Ti7TaN8 (space group No. 225); r²SCAN; Drude plasma frequency 7.8 eV; Fermi velocity vF (rms) 0.74 ×10⁶ m/s; total density of states at EF (spin up + spin down) 0.41 per eV per atom; electron-phonon interaction constant λel-ph 0.94; transport electron-phonon coupling constant 1.27; λtr-weighted median phonon energy 24 meV
Hf4BiAsP2 (space group No. 187); r²SCAN; Drude plasma frequency 2.5 eV; Fermi velocity vF (rms) 0.46 ×10⁶ m/s; ω_log 14 meV; root-mean-square phonon energy ħω_2 weighted by electron–phonon coupling 20 meV; λ⟨ω²⟩ 73 meV²; phonon energy ħω where cumulative λ(ω) reaches λ/2 14 meV
Ca3Ni6PdB2 (space group No. 166); r²SCAN; Drude plasma frequency 2.6 eV; Fermi velocity vF (rms) 0.41 ×10⁶ m/s; total density of states at EF (spin up + spin down) 0.21 per eV per atom; electron-phonon interaction constant λel-ph 0.12; transport electron-phonon coupling constant 0.12; λtr-weighted median phonon energy 22 meV
Hf2Al (space group No. 140); PBEsol with spin–orbit coupling; Drude plasma frequency 3.5 eV; Fermi velocity vF (rms) 0.32 ×10⁶ m/s; ω_log 11 meV; root-mean-square phonon energy ħω_2 weighted by electron–phonon coupling 16 meV; λ⟨ω²⟩ 140 meV²; phonon energy ħω where cumulative λ(ω) reaches λ/2 10 meV
TbAgSn (space group No. 186); r²SCAN; Drude plasma frequency 1.9 eV; Fermi velocity vF (rms) 0.51 ×10⁶ m/s; total density of states at EF (spin up + spin down) 0.12 per eV per atom; electron-phonon interaction constant λel-ph 0.08; transport electron-phonon coupling constant 0.10; λtr-weighted median phonon energy 11 meV
BaMg2InGa (space group No. 107); r²SCAN; Drude plasma frequency 4.6 eV; Fermi velocity vF (rms) 0.74 ×10⁶ m/s; ω_log 12 meV; root-mean-square phonon energy ħω_2 weighted by electron–phonon coupling 15 meV; λ⟨ω²⟩ 77 meV²; phonon energy ħω where cumulative λ(ω) reaches λ/2 11 meV
Y2Au2In (space group No. 127); r²SCAN; Drude plasma frequency 4.0 eV; Fermi velocity vF (rms) 0.45 ×10⁶ m/s; ω_log 8.3 meV; root-mean-square phonon energy ħω_2 weighted by electron–phonon coupling 12 meV; λ⟨ω²⟩ 77 meV²; phonon energy ħω where cumulative λ(ω) reaches λ/2 9.2 meV
ScZrAl4 (space group F-43m); r²SCAN; Drude plasma frequency 2.8 eV; Fermi velocity vF (rms) 0.41 ×10⁶ m/s; ω_log 26 meV; root-mean-square phonon energy ħω_2 weighted by electron–phonon coupling 28 meV; λ⟨ω²⟩ 89 meV²; phonon energy ħω where cumulative λ(ω) reaches λ/2 25 meV
rocksalt YSe; r²SCAN; Drude plasma frequency 6.5 eV; Fermi velocity vF (rms) 0.88 ×10⁶ m/s; ω_log 10 meV; root-mean-square phonon energy ħω_2 weighted by electron–phonon coupling 12 meV; λ⟨ω²⟩ 140 meV²; phonon energy ħω where cumulative λ(ω) reaches λ/2 9.0 meV
CaTaIr2Al (space group I-4m2); r²SCAN; a-axis plasma energy 3.6 eV; c-axis plasma frequency 3.9 eV
LaAg2 (space group No. 74); r²SCAN; Drude plasma frequency 3.9 eV; Fermi velocity vF (rms) 0.42 ×10⁶ m/s; ω_log 7.4 meV; root-mean-square phonon energy ħω_2 weighted by electron–phonon coupling 8.9 meV; λ⟨ω²⟩ 45 meV²; phonon energy ħω where cumulative λ(ω) reaches λ/2 7.7 meV
Sr3Ta4O12 (space group No. 204); PBEsol with spin–orbit coupling; Drude plasma frequency 3.7 eV; Fermi velocity vF (rms) 0.63 ×10⁶ m/s; total density of states at EF (spin up + spin down) 0.18 per eV per atom; electron-phonon interaction constant λel-ph 0.21; transport electron-phonon coupling constant 0.24; λtr-weighted median phonon energy 40 meV
Pt5PbSi (space group No. 123); r²SCAN; a-axis plasma energy 2.7 eV; c-axis plasma frequency 3.3 eV
Y2IrAl4Ge2 (space group I4/mmm); PBEsol with spin–orbit coupling; Drude plasma frequency 2.9 eV; Fermi velocity vF (rms) 0.56 ×10⁶ m/s; ω_log 18 meV; root-mean-square phonon energy ħω_2 weighted by electron–phonon coupling 21 meV; λ⟨ω²⟩ 75 meV²; phonon energy ħω where cumulative λ(ω) reaches λ/2 18 meV
Hf3Te2 (space group I4/mmm); r²SCAN; Drude plasma frequency 3.0 eV; Fermi velocity vF (rms) 0.49 ×10⁶ m/s; total density of states at EF (spin up + spin down) 0.36 per eV per atom; electron-phonon interaction constant λel-ph 0.37; transport electron-phonon coupling constant 0.48; λtr-weighted median phonon energy 7.9 meV
ordered Hf0.5Ti0.5B2 (space group No. 191); r²SCAN; Drude plasma frequency 4.2 eV; Fermi velocity vF (rms) 0.74 ×10⁶ m/s; total density of states at EF (spin up + spin down) 0.11 per eV per atom; electron-phonon interaction constant λel-ph 0.12; transport electron-phonon coupling constant 0.13; λtr-weighted median phonon energy 40 meV
Sm2Pd2In (space group No. 127); r²SCAN; Drude plasma frequency 3.8 eV; Fermi velocity vF (rms) 0.47 ×10⁶ m/s; total density of states at EF (spin up + spin down) 0.57 per eV per atom; electron-phonon interaction constant λel-ph 0.48; transport electron-phonon coupling constant 0.50; λtr-weighted median phonon energy 9.6 meV
NiCu3 (space group No. 47); r²SCAN; a-axis plasma energy 6.1 eV; ωp (E ∥ b) 6.2 eV; c-axis plasma frequency 5.9 eV
LaIrIn5 (space group No. 123); r²SCAN; Drude plasma frequency 4.7 eV; Fermi velocity vF (rms) 0.81 ×10⁶ m/s; total density of states at EF (spin up + spin down) 0.32 per eV per atom; electron-phonon interaction constant λel-ph 0.29; transport electron-phonon coupling constant 0.29; λtr-weighted median phonon energy 11 meV
Cr (space group No. 223); r²SCAN; Drude plasma frequency 3.8 eV; Fermi velocity vF (rms) 0.38 ×10⁶ m/s; total density of states at EF (spin up + spin down) 0.43 per eV per atom; electron-phonon interaction constant λel-ph 0.28; transport electron-phonon coupling constant 0.28; λtr-weighted median phonon energy 31 meV; vs measured: Cr (Im-3m): electron–phonon coupling constant 0.13 (femtosecond pump-probe reflectivity)
Sc2Ni2Sn (space group P4/mbm); PBEsol with spin–orbit coupling; Drude plasma frequency 4.3 eV; Fermi velocity vF (rms) 0.40 ×10⁶ m/s; total density of states at EF (spin up + spin down) 0.73 per eV per atom; electron-phonon interaction constant λel-ph 0.40; transport electron-phonon coupling constant 0.43; λtr-weighted median phonon energy 16 meV
CaPtIn2 (space group No. 63); r²SCAN; Drude plasma frequency 4.9 eV; Fermi velocity vF (rms) 0.73 ×10⁶ m/s; ω_log 11 meV; root-mean-square phonon energy ħω_2 weighted by electron–phonon coupling 13 meV; λ⟨ω²⟩ 54 meV²; phonon energy ħω where cumulative λ(ω) reaches λ/2 12 meV
Y2Ni2Sn (space group Immm); r²SCAN; a-axis plasma energy 4.1 eV; ωp (E ∥ b) 2.9 eV; c-axis plasma frequency 3.8 eV
Co4Pd3 (space group I4/mmm); PBEsol; ωp for majority-spin electrons 5.1 eV; majority-spin density of states at the Fermi level 0.17 per eV per atom; e–ph coupling parameter λ_maj of majority-spin electrons 0.10; λtr (majority spin) 0.09; minority-spin plasma energy 3.7 eV; minority-spin DOS at EF 0.75 per eV per atom
epsilon-Cu3Sn (space group No. 59); PBEsol with spin–orbit coupling; a-axis plasma energy 7.6 eV; ωp (E ∥ b) 7.3 eV; c-axis plasma frequency 7.1 eV
Y3Mg3PdGe2 (space group No. 189); r²SCAN; Drude plasma frequency 2.4 eV; Fermi velocity vF (rms) 0.42 ×10⁶ m/s; ω_log 17 meV; root-mean-square phonon energy ħω_2 weighted by electron–phonon coupling 20 meV; λ⟨ω²⟩ 77 meV²; phonon energy ħω where cumulative λ(ω) reaches λ/2 18 meV
Sc4RhPd3 (space group No. 123); r²SCAN; Drude plasma frequency 5.9 eV; Fermi velocity vF (rms) 0.62 ×10⁶ m/s; total density of states at EF (spin up + spin down) 0.61 per eV per atom; electron-phonon interaction constant λel-ph 0.35; transport electron-phonon coupling constant 0.41; λtr-weighted median phonon energy 9.6 meV
ScPdZn (space group No. 63); r²SCAN; a-axis plasma energy 5.7 eV; ωp (E ∥ b) 4.4 eV; c-axis plasma frequency 4.4 eV
γ-CuTi-type ZrAg; r²SCAN; Drude plasma frequency 4.5 eV; Fermi velocity vF (rms) 0.53 ×10⁶ m/s; total density of states at EF (spin up + spin down) 0.55 per eV per atom; electron-phonon interaction constant λel-ph 0.28; transport electron-phonon coupling constant 0.29; λtr-weighted median phonon energy 15 meV
purple plague (AuAl2) (space group No. 225); PBEsol with spin–orbit coupling; Drude plasma frequency 7.0 eV; Fermi velocity vF (rms) 1.05 ×10⁶ m/s; total density of states at EF (spin up + spin down) 0.31 per eV per atom; electron-phonon interaction constant λel-ph 0.33; transport electron-phonon coupling constant 0.30; λtr-weighted median phonon energy 28 meV
SrAuAl (space group P213); PBEsol with spin–orbit coupling; Drude plasma frequency 2.2 eV; Fermi velocity vF (rms) 0.44 ×10⁶ m/s; ω_log 9.2 meV; root-mean-square phonon energy ħω_2 weighted by electron–phonon coupling 16 meV; λ⟨ω²⟩ 50 meV²; phonon energy ħω where cumulative λ(ω) reaches λ/2 9.2 meV
LaNi2Al5 (space group No. 71); r²SCAN; Drude plasma frequency 4.9 eV; Fermi velocity vF (rms) 0.71 ×10⁶ m/s; total density of states at EF (spin up + spin down) 0.31 per eV per atom; electron-phonon interaction constant λel-ph 0.25; transport electron-phonon coupling constant 0.24; λtr-weighted median phonon energy 22 meV